compound & space group & system & functional & remark & electron work function [eV] \\
\hline
(110)-oriented cubic Mn2WSi surface & Fm-3m & 10.1 Å thick layer & r2SCAN & doubtful & 4.8 \\
2H-VS2 & P6_3/mmc & free-standing 2D crystal, 1-layer slab & LDA & doubtful & 6.2 \\
(110)-oriented tetragonal PdFeNb2 surface & P4/mmm & 7.9 Å thick layer & HISS & - & 4.0 \\
(100)-oriented tetragonal CuSr2O2ClBr surface & I4mm & 3.9 Å thick layer & HSE06 & doubtful & 5.2 \\
(11-20)-oriented hexagonal ZnCo3 surface & P-6m2 & 5.0 Å thick layer & HSE12s & doubtful: the cells may be in different spin or electronic states, so their differences needn't come from the stated change & 4.3 \\
(100)-oriented tetragonal Os2YSi2 surface & I4/mmm & 4.1 Å thick layer & HSE06 & - & 4.5 \\
MoWS3Se & - & Br_Se center in a sheet, site fraction 1/6 & LDA & doubtful & 4.1 \\
(100)-oriented tetragonal Ag3Te surface & I4/mmm & 10.7 Å thick layer & HSE06 & - & 4.3 \\
(100)-oriented monoclinic NiNb2Ge2 surface & C2/m & 8.6 Å thick layer & HSE06 & - & 4.3 \\
(110)-oriented cubic IrNbTaTi surface & F-43m & 8.9 Å thick layer & HSE06 & - & 4.5 \\
TiVGe & I4/mmm & (001) surface, 20.8 Å film & optB88-vdW & - & 3.7 \\
(110)-oriented cubic InZnPtZr surface & F-43m & 9.3 Å thick layer & r2SCAN & doubtful & 4.4 \\
(100)-oriented orthorhombic AlIn2Sb3 surface & Pmmn & 5.0 Å thick layer & LDA & - & 4.6 \\
(10-10)-oriented hexagonal Al3MnY3Ge2 surface & P-62m & 6.0 Å thick layer & HISS & not the ground state & 3.0 \\
(100)-oriented orthorhombic FeLiN surface & Pmn2_1 & 5.7 Å thick layer & PBEsol & - & 3.4 \\
(11-20)-oriented trigonal Al6Cu3Ir surface & P3m1 & 4.1 Å thick layer & LDA & - & 4.6 \\
(010)-oriented monoclinic CuRh5 surface & C2/m & 3.8 Å thick layer & r2SCAN & - & 5.1 \\
(10-10)-oriented hexagonal Au2U surface & P6/mmm & 8.3 Å thick layer & rVV10 & not the ground state & 5.0 \\
(11-20)-oriented hexagonal NbTiZr2N4 surface & P-6m2 & 6.1 Å thick layer & r²SCAN+rVV10 & - & 3.9 \\
(110)-oriented orthorhombic Al4PtCa surface & Cmcm & 12.1 Å thick layer & HSE06 & doubtful: the cells may differ in a second way, such as a distortion that only some of them made, so their differences needn't come from the stated change & 3.6 \\
Fe3Pt2Pd & P4/mmm & (101) surface, 10.4 Å film & PBEsol & - & 4.7 \\
(101)-oriented tetragonal Pd4Ti3 surface & I4/mmm & 9.6 Å thick layer & MS-PBEl & - & 4.0 \\
(10-10)-oriented hexagonal Zn3Ni2IrLa3 surface & P-62m & 18.5 Å thick layer & vdW-DF3-opt2 & - & 3.0 \\
(110)-oriented cubic SnNiPdZr surface & F-43m & 4.5 Å thick layer & HSE06 & - & 4.1 \\